DFT results

| Formula | Symmetry | Method | Remark | Average Fermi velocity [10⁵ m/s] |
|---|---|---|---|---|
| CrB-type SrSi | - | DFT-HSE06 | doubtful | 4.211 |
| orthorhombic CaGe | Cmcm, No. 63 | PBEsol+D3 | doubtful | 3.770 |